the study of a defect (r2SCAN+rVV10, against HSE06's band edges) predicts that P on S's site in CsBS2 (C2/c) has a defect formation energy at mid-gap under the most favorable growth conditions of 2.17 eV.